Computed values

r²SCAN ΔSCF on r²SCAN+rVV10 geometries predicts that a C atom (in C4H11HfO2; bonded to 2 H, O and C; one of 2 alike) of the adsorbed product of the step O-Hf(OEt)3* → O-HfH(OEt)2* + MeCH=O (earlier: Hf(OEt)4 monomer binds at O-H and loses OEt as EtOH) on α-cristobalite SiO2(101) with 4.9 single silanols per nm² (coverage 0.61 per nm²) (remark: its lab check passed, but had no case like this; the product may have lower forms) has a C 1s BE (vs. E_vac of the adsorbate-free surface, one-point calibration to experiment) of 291.89 eV.